With Stillinger-Weber (force field), we obtain for Hg3Se2Te [P3m1] a shear modulus (Hill average) of 16.50 GPa, a Young's modulus (Hill average) of 44.37 GPa, an elastic constant C11 of 70.58 GPa, an elastic constant C12 of 36.43 GPa, an elastic constant C13 of 34.40 GPa and an elastic constant C33 of 75.53 GPa.
Calculations on hexagonal ordered VS1.5Se0.5 [P-6m2] (-1.5% biaxial strain in the (0001) plane) with r²SCAN+rVV10 yield a magnetic moment of 0.3 μB/atom.